| crystal | system | functional | remark | height above the topmost non-hydrogen atom of the adsorbate-free surface [Å] |
|---|---|---|---|---|
| hydroxylated α-Al2O3(0001), with 15.3 bridging OH per nm² | O atom (in C10H14IrO4; bonded to C and Ir; O-C 1.29 Å, O-Ir 2.05 Å) of the adsorbed product of the step O-H* + Ir(acac)3 → O-Ir(acac)2* + Hacac, coverage 0.73 per nm² | r2SCAN+rVV10 | the product may have lower forms | 2.5 |
| (-111)-oriented monoclinic ZrO2 after surface hydroxylation (4.5 × 10¹⁴ OH/cm² in bridging sites) | Xe atom (no bond to the surface) of reacted XeF2 (split into Xe (with no bond to the surface) and 2 × F (on Zr)), θ = 0.75 nm⁻² | r2SCAN+rVV10 | other products may be lower | 2.9 |